First-principles data

* MgZr6Sn (space group P-6m2), Pb_Sn defect, 1 in 6: PBEsol average DOS within approximately ±0.4 eV of the Fermi level 0.913 states/eV per atom
* CaRhBi2 (space group P4/nmm), Mg_Bi defect (8-fold site), 1 in 16: HSE06 average DOS within approximately ±0.4 eV of the Fermi level 0.468 states/eV per atom
* MgCdHgS3(010) surface (space group Imm2), 10.3 Å film: r²SCAN surface energy γ 0.5 J/m^2
* RbNbI6 (space group R-3): LDA computed band gap 0.4 eV
* K2MnHgCl6(110) surface (space group P-1), 3.6 Å film: HISS (remark: not the ground state) net magnetic moment μ 0.5 μB per atom
* TiV2MoSi2 (space group Pm): LDA average DOS within approximately ±0.4 eV of the Fermi level 0.748 states/eV per atom
* TiCu5In2 (space group P4/mmm), neutral Cu vacancy (8-fold site), 32-atom cell: PBEsol average DOS within approximately ±0.4 eV of the Fermi level 0.440 states/eV per atom
* MgAg2GeTe4(100) surface (space group I-42m), 9.5 Å film: WC (remark: doubtful: it includes the strain energy of another functional's geometry) surface energy γ 0.6 J/m^2